LDA on r²SCAN+rVV10 geometries gives a slab model of the tetragonal HfO$_2$ (101) surface (P42/nmc, free-standing, 6 cation layers) (indexed on a 3.6 × 3.6 × 5.2 Å cell, with 2 H2O taken up on each face, doped with 2 Gd for Hf and 1 O vacancy per 45 Å² cell, dopants in the outermost cation layer at the face with the lower vacuum level before doping) (remark: not checked against measurements; includes the doped film's leaving its phase) a solution energy with chemical potentials set by bixbyite-type Gd$_2$O$_3$ and m-HfO$_2$ of -0.714 eV per Gd.